InGaAlAs3 (space group Imm2), (010) surface, 8.2 Å film
functional: PBEsol+D3
VBM depth below vacuum: 5.04 eV